Task: estimate the HSE06+D3(BJ) result for monoclinic gallium aluminum telluride GaAl2Te3 (C2/m) (remark: doubtful).
Answer: me* 0.36 m0

Task: estimate the rev-vdW-DF2 result for rhombohedral rubidium silver antimonide Rb3Ag3Sb2 (R-3m).
Answer: ΔHf -0.33 eV atom⁻¹

Task: estimate the r2SCAN+D3(BJ) result for hexagonal SnNbS2Se2 (P-6m2) (at 1 GPa).
Answer: atomic volume 21.6 A^3/atom

Task: estimate the WC result for tetragonal strontium scandium arsenide SrScAs (P4/nmm) (remark: doubtful: it relaxed to a cell whose proportions differ from the given one's by over 8%).
Answer: atomic volume 27.1 A^3/atom

Task: estimate the optB88-vdW result for SrVNO2 (Ima2) (remark: doubtful: it includes the strain energy of another functional's geometry).
Answer: ΔHf -2.54 eV atom⁻¹

Task: estimate the HSE03 result for cubic Mn2CoSn intermetallic (F-43m) (+2.4% uniaxial strain along [111]).
Answer: electronic density of states near the Fermi level (within about 0.2 eV) 0.562 states/eV per atom, spin polarization near the Fermi level -54.55 %, largest local magnetic moment (spin contribution) 4.063 μ_B, energy relative to the unstrained structure 3.608 meV atom⁻¹ and uniaxial stress (tension positive) 2.224 GPa

Task: estimate the r2SCAN result for rhombohedral sodium barium phosphide Na4BaP2 (R-3m).
Answer: lattice thermal conductivity at 300 K, averaged over x, y and z 0.841 W m⁻¹ K⁻¹, lattice thermal conductivity κ⊥ (normal to c) at 300 K 0.910 W m⁻¹ K⁻¹, κL along the c axis at 300 K 0.705 W m⁻¹ K⁻¹ and average lattice thermal conductivity of the isotopically pure crystal at 300 K 0.842 W m⁻¹ K⁻¹

Q: What does PBEsol give for rhombohedral Ti2CoIr3 intermetallic (R-3m)?
A: The frequency of the lowest Γ-point optical mode (negative values denote imaginary frequencies) is -101.2 cm-1.

Q: What does optPBE-vdW give for magnesia (+2% uniaxial strain along [001], other dimensions held)?
A: The calculated smallest direct gap is 4.514 eV.
As measured, unstrained MgO (rock-salt, Fm-3m) has a band gap of 7.8 eV (approximate).

Q: What does revM11 give for monoclinic lithium aluminum iridium oxide Li2AlIrO4 (P2/m)?
A: The calculated smallest direct gap is 9.816 eV.

Task: estimate the MACE-MPA-0 (machine-learned potential) result for AlB2-type zirconium diboride (-0.5% biaxial strain in the (10-10) plane).
Answer: frequency of the lowest Γ-point optical mode (negative values denote imaginary frequencies) 409.6 cm-1

Q: What does HSE06 give for V3P (Pm-3n)?
A: The vL (polycrystal) is 8.265 km/s, the shear sound speed (polycrystalline) is 4.818 km/s and the Debye temperature ΘD from the average sound velocity is 695.1 K.

Q: What does SevenNet-0 (machine-learned potential) give for orthorhombic tantalum titanium nitride Ta2TiN3 (Amm2)?
A: The frequency of the lowest Γ-point optical mode (negative values denote imaginary frequencies) is 91.78 cm-1.

Q: What does AM05 give for LiAgLuBiTe4 (P2/m)?
A: The atomic volume is 27.9 A^3/atom.

Q: What does r2SCAN give for tetragonal HfZrMoAu intermetallic (P4mm)?
A: The ΔHf is -0.38 eV atom⁻¹.

Task: estimate the r2SCAN result for orthorhombic ordered Ba1.5Sr0.5CoPdN (Fmmm).
Answer: atomic volume 22.2 A^3/atom